First-principles data

1. willemite-II Si3N4 (I-43d), -1.2% uniaxial strain along [111]: GFN1-xTB (tight binding) (remark: doubtful) hole conductivity effective mass (directional harmonic mean) 2.350 m_0
2. ScB7N8 (Cm, #8), [010] axis strained by +3%, remaining dimensions unchanged: LDA (remark: doubtful) hole conductivity effective mass (directional harmonic mean) 1.966 m_0
3. Zn2As3I (C2/c, #15): GLLB-SC hole conductivity effective mass (directional harmonic mean) 0.491 m_0
4. ordered Mg0.5Zn0.5S0.25Te0.75 (Pm, #6), (001)-plane biaxial strain: -0.8%: PBEsol hole conductivity effective mass (directional harmonic mean) 0.299 m_0, E_strained − E_unstrained 0.991 meV/atom, mean in-plane stress σ∥ (positive = tensile) -0.657 GPa
5. ScLa3O6 (P3m1, #156): PBE (remark: doubtful) hole conductivity effective mass (directional harmonic mean) 3.970 m_0
6. GePb2O6 (C222, #21): PBE (remark: doubtful) hole conductivity effective mass (directional harmonic mean) 5.370 m_0
7. ordered AlP0.5Sb0.5 (R3m, #160): revPBE (remark: doubtful: the differences between the cells may be largely numerical noise or rounding) hole conductivity effective mass (directional harmonic mean) 0.224 m_0
8. ordered Ge0.5Si0.5SSe (C2, #5): LDA (remark: doubtful) hole conductivity effective mass (directional harmonic mean) 1.005 m_0
9. FeScCl6, two-dimensional crystal, isotropic in-plane strain of +1%: PBEsol (remark: doubtful) hole conductivity effective mass (directional harmonic mean) 4.292 m_0
10. Ge3HfTi2O9 (P4mm, #99): PBE hole conductivity effective mass (directional harmonic mean) 0.736 m_0
11. Zr3PtS8 (R-3m), -2% biaxial strain in the (11-20) plane: GFN1-xTB (tight binding) hole conductivity effective mass (directional harmonic mean) 1.092 m_0
12. PbCdS2 (P3m1), at 2 GPa: PBEsol (remark: doubtful) hole conductivity effective mass (directional harmonic mean) 0.618 m_0